Simulation summary

When In-doped rocksalt AlN with 16.7% of the cation sites substituted (zero pressure, one Al40In8N48 SQS) is calculated with r2SCAN+rVV10 (remark: this method missed its lab check), the E − Ewz is 451.5 meV per formula unit. When the reaction NH* → H* + N* on N/Ti-terminated TiN(100) is calculated with rev-vdW-DF2 (remark: not checked against measurements), the ΔEr (each adsorbed species calculated separately) is 1.46 eV. When As-site Sn (Sn_{As}) in cubic ordered In0.75Al0.25As in P-43m, #215 (ordered phase of the alloy) is calculated with HSE06 (remark: spin-orbit coupling matters here, and is left out; a charge may not be stable; not checked against measurements), the (+1/0) charge transition level above the VBM is 0.11 eV and the donor ionization energy (+1/0) is 0.93 eV. We ran scalar-relativistic MP2 on a pair of neutral Mg and Sb atoms in vacuum (lowest state found, E(AB) − E(A) − E(B)) (remark: not checked against measurements) and found that its interaction energy at a separation of 0.2 Å is 10868.0 eV, its interaction energy at a separation of 0.25 Å is 6696.5 eV, its interaction energy at a separation of 0.3 Å is 4448.9 eV, its interaction energy at a separation of 0.35 Å is 3105.4 eV, its interaction energy at a separation of 0.45 Å is 1586.8 eV and its interaction energy at a separation of 0.5 Å is 1169.6 eV. We ran r2SCAN+rVV10 on S substituting for Sc at the coincidence interface of Al3Sc(111) with two sheets of graphene (substituting on the most compressed Sc site, one solute atom per 0.87 nm², matched at 3:16 surface cells, rotated by 30°, graphene strained by 1.8% and 1.8%) (remark: not checked against measurements; an idealized interface, with no sites tried inside the graphene; the solute relaxes over 1 Å off that site) and found that its segregation energy relative to a substitutional site in bulk Al3Sc (negative = favorable segregation) is -0.92 eV. When monoclinic (P21/c) HfO2 with Cr on 18.8% of the cation sites and compensating vacancies on 4.69% of the O sites (stress-free, one quasi-random Hf26Cr6O61 cell) is calculated with HSE06 (remark: not checked against measurements), the average ion-clamped dielectric constant ε∞ is 4.29. When tricarbonyl(trimethylenemethane)ruthenium adsorbed on a full inhibitor layer of trimethoxy(propyl)silane (bound by Si(nPr)(OMe)3 → SiC5H13O2* + CH2O* + ½ H2; 2.0 per nm²), less one molecule per cell, on Mo (110), bare (lateral cell area 1.54 nm², under 10 Pa of gas) is calculated with transition-state theory on optB88-vdW//r2SCAN+rVV10 (remark: not checked against measurements; the adsorbed molecule has taken so much charge that it has all but reacted; with estimated vibrations), the log₁₀ of the equilibrium fractional surface coverage of the undissociated molecule at 250 °C, reactions excluded is 0.0. We ran transition-state theory on HSE06-D3(BJ)//r2SCAN+rVV10 on bis(ethylcyclopentadienyl)ruthenium adsorbed on a full inhibitor layer of acetic acid (bound by AcOH + OH* → C2H3O2* + H2O; 4.1 per nm²) on amorphous TiO2 surface bearing 4.1 OH groups per nm² (lateral cell area 1.46 nm², under 10 Pa of gas) (remark: not checked against measurements; one patch of a glass that a learned potential made; with estimated vibrations) and found that its log₁₀ of the equilibrium fractional surface coverage of the undissociated molecule at 250 °C, reactions excluded is -4.2.